DFT results

At the harmonic transition-state theory on optB88-vdW//rev-vdW-DF2 level, scission of surface-bound Mo(PF)F₂ into surface-bound MoF₂ and PF on Mo(110) (remark: the same calculation in rev-vdW-DF2 missed its lab check on barriers) shows a log10 of the forward rate constant in s⁻¹ (200 °C) of 8.5, a log10 of the forward rate constant in s⁻¹ (300 °C) of 9.2, a log10 of the forward rate constant in s⁻¹ (400 °C) of 9.7 and a log10 of the backward rate constant in s⁻¹ (300 °C, per site at unit coverages) of 6.2.